With r²SCAN, we obtain for S at the fcc Ag Σ9 (221)[1-10] symmetric tilt GB (one impurity atom per 0.76 nm²) (remark: only its sign was checked against measurements) a Δ(2γ_int) per solute atom in the Rice-Wang model, solute at its most stable site on either fracture surface (negative = embrittling) of -0.95 eV and a change in ideal work of separation per area, solute in its most stable free-surface site on either side of -0.20 J m⁻².
Calculations on Ta at the Mo(001)/TiN(001) coincidence interface (1 solute per 0.79 nm², 8:9 surface unit cell match, twist angle 45°, TiN strain -0.7% and -0.7%) with r²SCAN (remark: this method missed its lab check; an idealized interface, with no sites tried inside the TiN) yield a Rice-Wang change in work of separation per solute atom, solute on the Mo fracture surface (negative if embrittling) of 0.26 eV and a ΔW_sep (solute on the Mo fracture surface) of 0.05 J m⁻².
Calculations on Pb at the fcc Cu Σ9 (221)[1-10] symmetric tilt GB (one impurity atom per 0.77 nm²) with GGA-PBEsol (remark: only its sign in r2SCAN was checked against measurements) yield a Δ(2γ_int) per solute atom in the Rice-Wang model, solute at its most stable site on either fracture surface (negative = embrittling) of -1.91 eV.
With r²SCAN, we obtain for S substituting for Cu at the coincidence interface of Al-terminated θ-CuAl2(001) with O-terminated α-quartz SiO2(0001) (one solute atom per 1.08 nm², matched at 3:5 surface cells, rotated by 15°, SiO2 strained by 3.5% and -0.4%) (remark: this method missed its lab check; an idealized interface, with no sites tried inside the SiO2; the partner has distorted; the conductor would break within itself first; the fracture surfaces are metastable; the bare oxygen-rich face may have a lower form) a change in Griffith work of interfacial separation per solute atom (Rice-Wang, negative if embrittling), solute on the CuAl2 fracture surface of 0.25 eV and a shift in the work of separation per unit interface area due to segregation, for cleavage leaving the solute on CuAl2 of 0.04 J m⁻².
With RPBE, we obtain for Si at the Σ9 (221)[1-10] symmetric tilt grain boundary in bcc Mo (one solute atom per 0.89 nm²) (remark: only its sign in r2SCAN was checked against measurements) a Δ(2γ_int) per solute atom in the Rice-Wang model, solute at its most stable site on either fracture surface (negative = embrittling) of -0.05 eV.
With GGA-PBEsol, we obtain for Ti substituting for Ru at the Σ3 (112)[1-10] symmetric tilt grain boundary in RuAl with the CsCl structure (one impurity atom per 0.87 nm²) (remark: not checked against measurements) a Δ(2γ_int) per solute atom in the Rice-Wang model, solute at its most stable site on either fracture surface (negative = embrittling) of -1.65 eV.
Calculations on Ag at the Σ5 (210)[001] symmetric tilt grain boundary in fcc Rh (one solute atom per 0.81 nm²) with RPBE (remark: only its sign in r2SCAN was checked against measurements) yield a Δ(2γ_int) per solute atom in the Rice-Wang model, solute at its most stable site on either fracture surface (negative = embrittling) of -0.89 eV.
With GGA-PBEsol, we obtain for sulfur on Al sites in the RuAl(110) / N-terminated TiN(111) coincidence interface (1 solute per 1.64 nm², 13:21 surface unit cell match, twist angle 11.3°, TiN strain 1.7% and -1.2%) (remark: the same calculation in r2SCAN missed its lab check; an idealized interface, with no sites tried inside the TiN) a change in Griffith work of interfacial separation per solute atom (Rice-Wang, negative if embrittling), solute on the TiN fracture surface of 2.68 eV.
With RPBE, we obtain for hcp Ru (10-12)[1-210] symmetric tilt grain boundary containing Ni (one impurity atom per 0.69 nm²) (remark: only its sign in r2SCAN was checked against measurements) a ΔW_sep per solute atom (Rice-Wang), as-cleaved solute site, negative for embrittlement of 0.03 eV.
Calculations on an O interstitial located at the Sigma 11 (113)[1-10] symmetric tilt boundary in fluorite CoSi2 (one impurity atom per 0.94 nm²) with GGA-PBEsol (remark: not checked against measurements; the fracture surfaces are metastable) yield a ΔW_sep per solute atom (Rice-Wang), as-cleaved solute site, negative for embrittlement of 0.71 eV.
Calculations on interstitial N at the coincidence interface of NiAl(110) with two sheets of graphene (interfacial area of 1.04 nm² per solute, 9:20 surface-cell matching, rotated 30°, strains of 0.8% and -1.2% applied to the graphene) with RPBE+D4 (remark: the same calculation in r2SCAN missed its lab check; an idealized interface, with no sites tried inside the graphene) yield a Rice-Wang strengthening energy η per solute atom (η < 0 for embrittlement, solute on the graphene side after separation) of 4.57 eV.
With GGA-PBEsol, we obtain for copper at the coincidence-lattice interface of rhodium (111) with the (0001) face of β-phase Si3N4 (1 solute per 1.56 nm², 25:3 surface unit cell match, twist angle 30°, Si3N4 strain 2% and 2%) (remark: the same calculation in r2SCAN missed its lab check; an idealized interface, with no sites tried inside the Si3N4) a Rice-Wang change in work of separation per solute atom, solute on the Rh fracture surface (negative if embrittling) of 0.18 eV.